Calculated properties

- an N vacancy with added O near the interface of Si3N4 on the polar faces of GaN, 1.5 Å into the amorphous Si3N4 from interface 1, the Ga face, (0001), of GaN against Si3N4: r²SCAN (remark: one site in one model; the defect moves or rebonds away from this site; not checked against measurements) passivation energy ΔE$_{pass}$ w.r.t. molecular O$_{2}$ at E$_{F}$ − E$_{VBM}$ = E$_{g}$/2 in GaN (< 0 if exothermic) -5.12 eV, passivation reaction energy (negative if exothermic) from H2O, releasing H2 (Fermi level at mid-gap of GaN) -2.64 eV